Calculated properties

RPBE//rev-vdW-DF2 predicts that bond scission in Ta(NH3)Br2* to give TaBr2* and NH3* on the N-terminated ε-TaN(10-11) slab (remark: this method puts whole depositions too far uphill) has a reaction energy (each species adsorbed separately) of -0.49 eV. ωB97M-V//r²SCAN+rVV10 predicts that the reaction O-H* + HfCl4 → O-HfCl3* + HCl on amorphous HfO2 with 6.7 OH per nm² (1.19 nm² cell) (remark: not checked against measurements; one patch of a glass that a learned potential made) has a reaction energy (from the separated reactants to the adsorbed products) of -1.85 eV, a reaction energy (from the separated reactants to the separated products) of -1.57 eV and a desorption energy of the gaseous product of 0.28 eV. optB88-vdW//r²SCAN+rVV10 gives the reaction [C2H3O2]* + Ti(NMe2)4 → NMe2* + [C2H3O2]Ti(NMe2)3 (Ti(NMe2)4 = tetrakis(dimethylamido)titanium) at a full inhibitor layer of acetic acid (bound by AcOH + OH* → C2H3O2* + H2O; 3.4 per nm²) on amorphous SiO2 with 4.1 OH/nm² (slab cell with a surface area of 1.45 nm²) (remark: not checked against measurements; one patch of a glass that a learned potential made; the separated products may be too high; the slab has a lower form) a reaction energy (from the separated reactants to the separated products) of -0.62 eV. rev-vdW-DF2 gives *CH2NH → *CHNH + *H over Pt(111) (remark: not checked against measurements) a reaction energy (each species adsorbed separately) of -0.19 eV. r²SCAN+rVV10 predicts that the reaction O-H* + Hf(MeCp)2Me(OMe) → O-Hf(MeCp)2Me* + MeOH (Hf(MeCp)2Me(OMe) = methoxo(methyl)bis(methylcyclopentadienyl)hafnium) on amorphous MoO3 with 4.1 OH per nm² (a model of molybdenum's native oxide) (1.46 nm² cell) (remark: not checked against measurements; one patch of a glass that a learned potential made) has a reaction energy (from the separated reactants to the separated products) of -1.11 eV. HSE06-D3(BJ)//r²SCAN+rVV10 predicts that the reaction O-H* + Ru(dmbd)(CO)3 → O-Ru(CO)3(dmbd·H)* (Ru(dmbd)(CO)3 = tricarbonyl(2,3-dimethylbutadiene)ruthenium) on hydroxylated monoclinic ZrO2(-111), with 4.5 bridging OH per nm² (1.33 nm² cell) (remark: not checked against measurements) has a reaction energy (from the separated reactants to the adsorbed products, with the surface annealed) of -0.49 eV. r²SCAN+rVV10 predicts that the reaction ethanedithiol → HS* + C2H4* + HS* (in which further bonds part too; ethanedithiol = 1,2-ethanedithiol) on bare Cu(111) (0.88 nm² cell) (remark: not checked against measurements; other bonds change too) has a reaction energy (from the separated reactants to the adsorbed products) of -2.58 eV. r²SCAN+rVV10//rev-vdW-DF2 gives COOH* → CO* + OH* on Ru(0001) (remark: not checked against measurements) a reaction energy (each species adsorbed separately) of -0.89 eV. RPBE//rev-vdW-DF2 predicts that the reaction AlCl2F* → AlCl2* + F* on Al/Ir-terminated IrAl(110) (remark: this method puts whole depositions too far uphill) has a reaction energy (each species adsorbed separately) of 0.59 eV. r²SCAN+rVV10//rev-vdW-DF2 predicts that the bond-breaking step that turns adsorbed CH3CHCH into adsorbed CH2CHCH plus hydrogen adatom on Al/Co-terminated CoAl(110) (remark: not checked against measurements; the slab's lower magnetic state isn't used) has a reaction energy (each species adsorbed separately) of -0.17 eV. RPBE//r²SCAN+rVV10 gives the ligand transfer F* + Hhfac → hfac* + HF, which hands hfac to the added Hf atom (originally bonded to 6 F) on HfF4(100) with one added HfF4 unit (A = 1.52 nm² per surface cell) (remark: not checked against measurements; the product has a lower form) a reaction energy (from the separated reactants to the separated products) of 1.04 eV and a desorption energy of the gaseous product of -0.16 eV. RPBE//r²SCAN+rVV10 gives the reaction MoO2Cl2 → MoO2Cl* + Cl* on clean TiN (100) facet (slab cell with a surface area of 1.16 nm²) (remark: not checked against measurements) a reaction energy (from the separated reactants to the adsorbed products) of -2.01 eV. rev-vdW-DF2//r²SCAN+rVV10 predicts that the reaction Mo(NMe2)4 → C8H23MoN4* + H* (by C-H scission; Mo(NMe2)4 = tetrakis(dimethylamido)molybdenum) on bare Co(0001) (0.84 nm² cell) (remark: not checked against measurements) has a reaction energy (from the separated reactants to the adsorbed products, with the surface annealed) of -3.02 eV. HSE06-D3(BJ)//r²SCAN+rVV10 with a ωB97M-V cluster correction predicts that the etch step (*Si)GeCl3 + Cl(g) → *Si• + GeCl4(g) (Cl• breaking the last Ge-Si back bond, from the Ge side) on H-terminated Si(111) with one H per top-layer Si atom (A = 1.15 nm² per surface cell) (remark: not checked against measurements; its electronic state is in doubt; without the halogen atom's spin-orbit coupling) has a reaction energy (from the separated reactants to the adsorbed products, before desorption) of -1.14 eV. rev-vdW-DF2 predicts that *SiHBr → *SiBr + *H over Mo(321) (remark: not checked against measurements) has a reaction energy (each species adsorbed separately) of 0.31 eV. optB88-vdW//rev-vdW-DF2 gives the reaction Ni(CH3NC(CH3)NCH2)(Me-amd)* → Ni(Me-amd)* + CH3NC(CH3)NCH2* on Al/Ni-terminated NiAl(110) (Me-amd: N,N'-dimethylacetamidinate) (remark: this method puts whole depositions too far uphill) a reaction energy (each species adsorbed separately) of -0.14 eV. optB88-vdW//r²SCAN+rVV10 predicts that the reaction Mo(CO)6 → Mo(CO)5* + CO* at a full inhibitor layer of benzotriazole (bound by benzotriazole → C6H5N3*; 2.0 per nm²) on clean W(110) surface (slab cell with a surface area of 1.48 nm²) (remark: not checked against measurements) has a reaction energy (from the separated reactants to the adsorbed products) of -1.75 eV. RPBE//rev-vdW-DF2 gives the surface reaction Mo(HCl)NCl(ads) → MoNCl(ads) + HCl(ads) on Mo/N-terminated β-Mo2N(001) (remark: this method puts whole depositions too far uphill) a reaction energy (each species adsorbed separately) of 0.01 eV. r²SCAN+rVV10//rev-vdW-DF2 predicts that SiHI* dissociation to SiH* + I* on Si-terminated IrSi(011) (cell axes ordered b < a < c) (remark: not checked against measurements) has a reaction energy (each species adsorbed separately) of 0.09 eV. rev-vdW-DF2 predicts that IrO(CH2CHCH2)* → IrO* + CH2CHCH2* on Ir(211) (remark: this method puts whole depositions too far uphill) has a reaction energy (each species adsorbed separately) of -1.02 eV. r²SCAN on r²SCAN+rVV10 geometries predicts that the reaction Si-O + NH3 → Si-NH2 + H-O of one molecule with one Si-O bond in amorphous Si2N2O (lowest found in a search over such bonds) (remark: the same calculation in r2SCAN+rVV10 missed its lab check on reaction energies; a learned potential made the glass; the attacked bond doesn't fully break) has a reaction energy (from the free gas and the empty glass, negative if favourable) of -0.03 eV. r²SCAN+rVV10//rev-vdW-DF2 predicts that the reaction SiCl3I* → SiCl3* + I* on Si-terminated TaSi2(10-12) (remark: not checked against measurements; the surface itself rearranges) has a reaction energy (each species adsorbed separately) of -1.44 eV. RPBE//rev-vdW-DF2 predicts that TiBr(ads) → Ti(ads) + Br(ads) on γ-TiAl(110) (Al-terminated) (remark: this method puts whole depositions too far uphill) has a reaction energy (each species adsorbed separately) of 0.90 eV. rev-vdW-DF2 predicts that *CHNH → *CNH + *H on RuAl(100) (Al-terminated) (remark: not checked against measurements) has a reaction energy (each species adsorbed separately) of 0.69 eV.